Crystal, Space group, Method, Remark, Formation energy per atom [eV atom⁻¹]
ordered Sr0.5Ca0.5Pt3O4, Pm-3, PBE+rVV10L, doubtful: it includes the strain energy of another functional's geometry, -1.12